First-principles data

Task: estimate the r²SCAN+rVV10 result for orthorhombic SrI$_{2}$ (strontium iodide) (#60).
Answer: net moment 0.0 μB/atom